Within GGA-PBEsol, silver incorporated on the zinc sublattice (site 3 of 3) in Mo₂Zn₃O₉ (P2₁/m) (1 in 6) is found to have a unit-cell edge length a of 7.828 Å, a lattice parameter b of 7.111 Å, a unit cell dimension c of 8.380 Å, a ⟨d_NN⟩ (dopant site, 5-fold coordination) of 2.175 Å and a ΔV/V (per-atom volumes) of 2.167 %.
Within r2SCAN+SOC, the (100) surface of Mg8Bi (I4/mmm) (14.6 Å film) (remark: doubtful: it includes the strain energy of another functional's geometry) is found to have a surface energy of 0.75 J/m^2.
Ga₅Co₆Hf (Cmmm) was studied in GGA-PBEsol, where its heat of formation equals -0.38 eV atom⁻¹.
A neutral magnesium vacancy in GaPd₂Mg (P4/mmm) (32-atom cell) was studied in BEEF-vdW, where its D(E) averaged from about 0.4 eV below to about 0.4 eV above E_F equals 0.380 states/eV per atom.
A neutral In interstitial in Sr9In3O2 (P-3m1) (28-atom cell, from the pure elements) was studied in r2SCAN meta-GGA, where its ΔE_f equals 2.29 eV.
Within GGA-PBEsol, PdNi3 (R-3m) is found to have a unit-cell edge length a of 2.565 Å, a unit cell dimension c of 24.50 Å, a ρ_calc of 10.09 g/cc, a mean nearest-neighbour (NN) spacing of 2.462 Å and a separation of the closest pair of atoms of 2.428 Å.
Within HSE06 hybrid DFT, a (101)-oriented film of CoFe₄Si (about 11 Å thick (on the ordered crystal's own axes)) is found to have a vacuum work function of 3.86 eV.
A (10-11) film of CoPt4 (about 7 Å thick ({733} on the underlying cubic axes), with Pd for the outermost Pt) was studied in vdW-DF-cx, where its D(E) averaged from about 0.2 eV below to about 0.2 eV above E_F equals 1.500 states/eV per atom, its DOS spin polarization near E_F equals -18.15 % and its highest spin moment of any atom equals 2.001 μ_B.
Within HSE06 hybrid DFT, antimony incorporated on the sulfur sublattice (next to 2 Te and 1 Zr) in a sheet of ZrTeS₄ (1 in 48) (remark: doubtful: the cells may differ in a second way, such as a distortion that only some of them made, so their differences needn't come from the stated change) is found to have a computed largest gap near E_F of 1.215 eV and a computed ε(lowest unoccupied) − ε(highest occupied) of 0.621 eV.
Titanium incorporated on the vanadium sublattice in VNaO₂F₂ (P2₁) (1 in 4) was studied in LDA+U, where its net spin magnetization integrated over the cell equals 1 μ_B and its highest spin moment of any atom equals 0.777 μ_B.
Within r2SCAN+SOC, WNbTa₂C₃ (R3m) is found to have a D(E) averaged from about 0.2 eV below to about 0.2 eV above E_F of 0.339 states/eV per atom.
Within HSE06 hybrid DFT, the (11-20) Al₄Ni₂RhIr surface (R-3m) (10.4 Å film) (remark: doubtful: it includes the strain energy of another functional's geometry) is found to have a surface energy of 1.60 J/m^2.
Within PET-OMat-S (machine-learned potential), potassium incorporated on the strontium sublattice (12-fold site) in Pt₄Sr₃Ge₂ (C2/m) (1 in 9) is found to have a substitution energy E_sub of 1.67 eV.
Lead incorporated on the tin sublattice in SnAl₅CaBa₄ (P-6m2) (1 in 4) was studied in r2SCAN+rVV10 (remark: doubtful), where its D(E) averaged from about 0.4 eV below to about 0.4 eV above E_F equals 0.303 states/eV per atom.
Within r2SCAN meta-GGA, a sheet of Ge2PtS2Te2 (C2/m) (3 layers) is found to have a computed band gap of 0.66 eV.
Within GGA-PBEsol, Al₂Cu₄AgNi (R3m) is found to have a D(E) averaged from about 0.2 eV below to about 0.2 eV above E_F of 0.311 states/eV per atom, a modulus of rigidity (Hill average) of 32.64 GPa, a VRH Young's modulus of 91.39 GPa, an elastic stiffness c11 of 256.6 GPa, an elastic stiffness c12 of 117.6 GPa and an elastic stiffness c13 of 86.57 GPa.
Within TASK, the (001) AgBaSi surface (P2₁3) (6.8 Å film) is found to have a vacuum work function of 3.00 eV.
Within r2SCAN+SOC, tantalum incorporated on the titanium sublattice in PtCoWTi (Pmmm) (1 in 8) (remark: doubtful: it includes the strain energy of another functional's geometry) is found to have a substitution energy E_sub of 0.27 eV.
Tin incorporated on the antimony sublattice (site 3 of 3) in ordered InAs₀.₅Sb₀.₅ (Pm) (1 in 6) was studied in r2SCAN meta-GGA, where its substitution energy E_sub equals 0.95 eV.
the (010) InPd₂ surface (Pnma) (4.2 Å film) was studied in GGA-PBEsol (remark: doubtful: the cells may differ in a second way, such as a distortion that only some of them made, so their differences needn't come from the stated change), where its surface energy equals 1.45 J/m^2.
Within HSE06 hybrid DFT, neutral antisite scandium on the selenium sublattice (site 2 of 3) in Sc₆Se₅S (C2/m) (36-atom cell, from the pure elements) (remark: doubtful: it includes the strain energy of another functional's geometry) is found to have a ΔE_f of 6.81 eV.
Within GGA-PBEsol, the (101) PtIr₂Ti₃ surface (P4/mmm) (11.1 Å film) is found to have a D(E) averaged from about 0.2 eV below to about 0.2 eV above E_F of 0.980 states/eV per atom.
Within GGA-PBEsol, the (100) PdCo₆ surface (I4/mmm) (5.1 Å film) (remark: doubtful: the cells may differ in a second way, such as a distortion that only some of them made, so their differences needn't come from the stated change) is found to have a surface energy of 2.61 J/m^2.
Pd3S4 (Fd-3m) was studied in HSE06 hybrid DFT, where its D(E) averaged from about 0.4 eV below to about 0.4 eV above E_F equals 0.245 states/eV per atom.